Calculated properties

With r²SCAN, we obtain for Co at an interstitial site in Nb$_7$BaO$_9$ (P4/mmm) a binding energy of an extra cobalt atom to the host lattice of -3.15 eV, a relaxation volume of one Co interstitial of 7.7 Å³ and a M$_{tot}$(host cell + one Co atom) − M$_{tot}$(host cell) of 2.32 Bohr magnetons.
Calculations on interstitial Co in TiVC (I-42d) with PBEsol yield a binding energy of an extra cobalt atom to the host lattice of -0.83 eV, a relaxation volume of one Co interstitial of 6.8 Å³ and a M$_{tot}$(host cell + one Co atom) − M$_{tot}$(host cell) of 0.00 Bohr magnetons.
With r²SCAN, we obtain for Co at an interstitial site in Hf$_5$Sc (P$\bar{6}$2m) a binding energy of an extra cobalt atom to the host lattice of -1.31 eV, a relaxation volume of one Co interstitial of 11.7 Å³ and a M$_{tot}$(host cell + one Co atom) − M$_{tot}$(host cell) of 0.00 Bohr magnetons.
Calculations on interstitial Co in orthorhombic Fe3B (Pnma) with r²SCAN (remark: with one B atom pushed out of its site, with the framework broken) yield a binding energy of an extra cobalt atom to the host lattice of -2.98 eV.
With r²SCAN, we obtain for Co at an interstitial site in Al$_7$C$_3$N$_3$ (P6$_3$mc) a binding energy of an extra cobalt atom to the host lattice of -2.44 eV, a relaxation volume of one Co interstitial of 8.2 Å³ and a M$_{tot}$(host cell + one Co atom) − M$_{tot}$(host cell) of 1.71 Bohr magnetons.
Calculations on interstitial Co in SrBiO3 (P21/c) with r²SCAN yield a binding energy of an extra cobalt atom to the host lattice of -1.07 eV, a relaxation volume of one Co interstitial of 30.7 Å³ and a M$_{tot}$(host cell + one Co atom) − M$_{tot}$(host cell) of 3 Bohr magnetons.
With r²SCAN, we obtain for Co at an interstitial site in TaTi$_5$C$_5$ (C2/m) a binding energy of an extra cobalt atom to the host lattice of -2.66 eV, a relaxation volume of one Co interstitial of 8.4 Å³ and a M$_{tot}$(host cell + one Co atom) − M$_{tot}$(host cell) of 0.00 Bohr magnetons.
With PBEsol, we obtain for Co at an interstitial site in TiHf$_{12}$N$_7$ (R$\bar{3}$) a binding energy of an extra cobalt atom to the host lattice of -1.38 eV, a relaxation volume of one Co interstitial of 13.3 Å³ and a M$_{tot}$(host cell + one Co atom) − M$_{tot}$(host cell) of 0.00 Bohr magnetons.
With r2SCAN+rVV10, we obtain for Co at an interstitial site in ordered MgTe$_{0.5}$Se$_{0.5}$ (R3m) a binding energy of an extra cobalt atom to the host lattice of -2.99 eV, a relaxation volume of one Co interstitial of 4.6 Å³ and a M$_{tot}$(host cell + one Co atom) − M$_{tot}$(host cell) of 3 Bohr magnetons.
Calculations on Co at an interstitial site in NiScP (Pnma) with r²SCAN (remark: with one Ni atom pushed out of its site, with the framework broken) yield a binding energy of an extra cobalt atom to the host lattice of -3.10 eV.
Calculations on the Co interstitial in tetragonal CeMn2Ge4O12 (P4/nbm, No. 125) with r2SCAN+U (remark: may include the filling of a band) yield a binding energy of an extra cobalt atom to the host lattice of -0.33 eV.